Compound	System	Method	Remark	Outward kinetic energy left to the F once it has escaped (estimated after a recoil of 5.287 eV) [eV]	Outward kinetic energy left to the F once it has escaped (estimated after a recoil of 7.117 eV) [eV]
Mo(110), with half a layer of O in threefold hollows (2×1), then modified (added F: 7.2 per nm²)	recoil ejection of F from the surface, kick along the outward normal to the F atom, which has 3 F-Mo bonds to the surface and lies 0.02 Å below the highest atom, 1.12 nm² cell at 0 K	r2SCAN molecular dynamics	not checked against measurements	0.20	2.08